First-principles data

Within GLLB-SC, cubic K2CuBiBr6 (Fm-3m) (under 1 GPa pressure) is found to have an electron effective mass of 0.28 m_0. cubic HfNiSi (F-43m) (biaxially strained by -3% in the (001) plane) was studied in GGA-PBEsol (remark: doubtful), where its electron effective mass equals 0.65 m_0. Within GGA-PBE, trigonal In2Ag4Cl5Br (P3m1) (+2% biaxial strain in (10-10), no Poisson relaxation) is found to have an electron effective mass of 0.42 m_0. Within r2SCAN meta-GGA, orthorhombic Pb2BiTaO6 (Pmm2) is found to have an electron effective mass of 0.54 m_0. tetragonal Li3PS4 (I-42m) was studied in RPBE+D3 (remark: doubtful), where its electron effective mass equals 1.22 m_0. Within DFT-LDA, In4GaN5 (R-3m) (remark: doubtful: the gap is so narrow that the bands may be inverted) is found to have an electron effective mass of 0.21 m_0. Within GGA-PBE, tetragonal Sr2ZrHfO6 (P4/mmm) is found to have an electron effective mass of 0.52 m_0. tetragonal SrAl2ZrO6 (P4/mmm) was studied in GGA-PBE, where its electron effective mass equals 0.64 m_0. Within GGA-PBE, monoclinic InAlO3 (C2/m) is found to have an electron effective mass of 0.25 m_0. Within r2SCAN+D3(BJ)-ATM, orthorhombic HfSn3O8 (C222) (keeping the HfTi3O8 lattice) is found to have an electron effective mass of 0.37 m_0. Within PW91, a free-standing 2D crystal of CdZnF4 (+3.6% uniaxial strain along the shortest lattice vector, other dimensions fixed) is found to have an electron effective mass of 0.55 m_0. B2NP (Cm) (-0.75% biaxial strain in the (001) plane) was studied in GGA-PBEsol, where its electron effective mass equals 0.46 m_0. HgGaO2 (Cmmm) was studied in WC (remark: doubtful: the gap is so narrow that the bands may be inverted), where its electron effective mass equals 0.33 m_0. Within r2SCAN meta-GGA, diamond (C) (biaxially strained by -1.5% in the (001) plane) is found to have an electron effective mass of 0.38 m_0. In experiments on unstrained C (diamond, Fd-3m), the electron mass is 0.386 m_e (single crystal, conductivity, time-resolved cyclotron resonance). Within GLLB-SC, Ge4SSe3 (Pm) (-2.4% biaxial strain in the (001) plane) is found to have an electron effective mass of 0.24 m_0. Within WC, tetragonal Y2ScAlN4 (I4/mmm) (remark: doubtful) is found to have an electron effective mass of 0.24 m_0.